First-principles data

amorphous indium gallium zinc oxide with an atomic ratio of In:Ga:Zn = 1:3:6, O atom (bonded to 3 Ga; 3.05 Å from the defect) at an O vacancy holding one H (charge +1; as H on metal; the missing O was bonded to 1 In, 1 Ga and 2 Zn; nearest metals Zn at 1.9 Å, Zn at 2.0 Å, Ga at 2.4 Å, In at 2.4 Å and Zn at 2.9 Å) / HSE06 on r2SCAN geometries (remark: such values missed their lab check; a learned potential made the glass) / ¹⁷O C_Q: 4.97 MHz
the reaction Ru(CO)4* → Ru(CO)3* + CO* on Ru/Si-terminated CsCl-type RuSi(110) precovered with 4.1 I per nm², 0.97 nm² cell / rev-vdW-DF2 (remark: the saddle has no imaginary mode on a rigid slab; the saddle is mainly another motion than the bond's breaking) / d(Ru–C) at the transition state for the bond being cleaved: 3.02 Å / net charge on the adsorbate at the saddle point (Bader partitioning): -0.38 e / E_ZPE(TS) − E_ZPE(IS): 0.02 eV
cubic Nb₃Al (triniobium aluminide) (Pm3̄n), unsupported nanowire of diameter 0.83 nm with its axis along [100], made, 16 atoms per unit cell, composition Al₄Nb₁₂ / r2SCAN (remark: not checked against measurements; magnetic here, unlike the bulk, perhaps spuriously) / energy ΔE above the bulk crystalline phase (T = 0 K): 1.269 eV atom⁻¹ / excess energy per unit nominal surface area at 0 K: 2.39 J m-2
O diffusion into the Si-terminated C49-TiSi₂(021) surface, axes a < c < b, the most weakly bound atom of an adsorbed layer of 4.9 O atoms/nm² (4 per cell), with the others left on the surface, from its most stable site on the surface to that up to 2.37 Å deep / r2SCAN+rVV10 on rescaled rev-vdW-DF2 geometries (remark: not checked against measurements; the real surface would probably be partly covered by its own adatoms) / overall ΔE‡ (no ZPE correction): 2.35 eV
reaction Mo(CH2CHCH2)Cp(CO)2* → Mo(cyclo[CCHCHCHCH])(CH2CHCH2)(CO)2* + H* on Mo(321) precovered with 1.8 (Cp) per nm², surface cell area 1.67 nm² / r2SCAN+rVV10//rev-vdW-DF2 (remark: the same calculation in rev-vdW-DF2 missed its lab check on clean surfaces' barriers; an adsorbate's ring lies on the surface, and has nearly left its metal; it may split as it lands) / forward barrier Ea,fwd, referenced to the adsorbed reactant: 0.98 eV
SiH₄_ad on the Si termination of tetragonal MoSi₂(112) already bearing I adatoms at an areal density of 5.6 nm⁻², surface cell area 1.24 nm² / rev-vdW-DF2 (remark: the surface itself rearranges; the search may have missed a lower arrangement of the layer) / total net Bader charge summed over the adsorbate atoms: -0.03 e / adsorption-induced work function change: 0.03 eV / highest unscaled harmonic adsorbate frequency ω_max: 2180 cm-1
a-InGaO (In:Ga = 1:2), O atom (bonded to 2 In and 1 Ga; 3.69 Å from the defect) at an O vacancy holding one H (charge -1; as H on metal; the missing O was bonded to 1 In and 3 Ga; nearest metals Ga at 1.4 Å, Ga at 2.0 Å, Ga at 2.3 Å, In at 3.1 Å and Ga at 3.3 Å) / HSE06 on r2SCAN geometries (remark: such values missed their lab check; a learned potential made the glass; metals trap two of the electrons, and in HSE06 such forms are almost never as stable as charge +1) / ¹⁷O C_Q: 5.50 MHz
cyclo-CH(SiH)CHCHCHCH adsorption structure on Ti₅Si₃(0001) with Si/Ti surface termination / r2SCAN+rVV10//rev-vdW-DF2 (remark: the same calculation in rev-vdW-DF2 missed its lab check; run without spin, with rev-vdW-DF2's change with spin added; the program warned about an electronic state; some starts fell apart, so it may be short-lived) / formation energy relative to SiH₄(g), CH₄(g) and H₂(g): 4.66 eV
polar orthorhombic (Pca21) Hf0.5Zr0.5O2 with Gd on 12.5% of the cation sites and compensating vacancies on 3.12% of the O sites, (001) film at 0% biaxial strain, one quasi-random Hf14Zr14Gd4O62 cell, uniform polarization reversal with oxygen crossing the cation planes, through Pbcm / LDA (remark: the same calculation in r2SCAN+rVV10 missed its lab check; real films switch at far lower fields) / intrinsic coercive field from the maximum slope of the switching path, forward: 21.3 MV/cm / backward intrinsic coercive field (maximum-slope estimate from the switching path): 29.5 MV/cm
ferroelectric lithium tantalate, Ce atom occupying a Ta lattice site / HSE06 (remark: less sure for a partly filled d or f shell; the host's gap is unsure; not checked against measurements) / (+3/+1) thermodynamic transition level above the valence band edge: 1.16 eV / (+3/+1) thermodynamic transition level below the conduction band edge: 4.27 eV / (+1/−1) thermodynamic transition level above the valence band edge: 1.24 eV / (+1/−1) thermodynamic transition level below the conduction band edge: 4.19 eV / (−1/−2) thermodynamic transition level above the valence band edge: 4.14 eV / (−1/−2) thermodynamic transition level below the conduction band edge: 1.29 eV
Si(110) surface with each topmost Si atom bonded to one H atom, etch step (*Si)(*SiH)2Si• + CH3F(g) → (*Si)(*SiH)2SiF + CH3(g) (the dangling bond taking F from CH3F), 1.25 nm² surface cell / transition-state theory on r2SCAN+rVV10 (remark: this method missed its lab check on barriers; semilocal DFT tends to lower or remove radicals' barriers) / decadic logarithm of the barrier-crossing frequency per vacant site in s⁻¹ from the gas at 1 Torr and 25 °C: -5.8 / decadic logarithm of the barrier-crossing frequency per vacant site in s⁻¹ from the gas at 1 Torr and 250 °C: -1.5 / decadic logarithm of the barrier-crossing frequency per vacant site in s⁻¹ from the gas at 1 Torr and 600 °C: 1.0 / log10 of the elementary-step rate constant in s⁻¹ from the adsorbed state at T = 25 °C: 1.1 / log10 of the elementary-step rate constant in s⁻¹ from the adsorbed state at T = 250 °C: 6.1
Ag on Mo's site in free-standing monolayer 2H-MoSe2 / rev-vdW-DF2 (remark: such values missed their lab check) / (−1/−2) thermodynamic transition level above the valence band edge: 1.87 eV / (−1/−2) thermodynamic transition level below the conduction band edge: -0.37 eV / (-1/-2) charge transition level relative to the vacuum level: -3.67 eV